Simulation summary

crystal & symmetry & theory & remark & max. atomic moment [μB] & μ_0M_s [T] & energetic preference for ferromagnetism over the lowest-lying alternative ordering [meV per magnetic atom] \\
\hline
Ga$_{2}$SnV$_{4}$O$_{10}$F$_{2}$ & Cm & r2SCAN+U & the magnetic order is undecided & 1.53 & 0.18 & -2 \\
Cs$_{6}$MnFeO$_{6}$ & P2$_{1}$ & r2SCAN+U & the magnetic order is undecided & 3.68 & 0.04 & -50.4 \\